First-principles data

[r²SCAN] Mo4C3 (R3m): mean atomic volume = 11.2 A^3/atom
[rVV10] trigonal ReMoS3Te (P3m1, trigonal): mean atomic volume = 19.9 A^3/atom
[rMS-RPBEl] orthorhombic zirconium titanium oxide ZrTi2O (Cmmm, orthorhombic): mean atomic volume = 15.0 A^3/atom
[HSE] cubic molybdenum germanide MoGe (Pm-3m, cubic): mean atomic volume = 14.8 A^3/atom